Calculated properties

Within HSE06@PBE, BaCaHf2O6 in Pm is found to have a theoretical bandgap of 5.33 eV.